Simulation summary

Q: What does r2SCAN meta-GGA give for Li3TaSe2Te2 [Cmm2] (remark: without LO-TO splitting)?
A: The ω$_{max}$(Γ) is 381 cm^-1.

Q: What does mBEEF give for CsMgSb [#129]?
A: The E$_{f}$ is -0.65 eV per atom.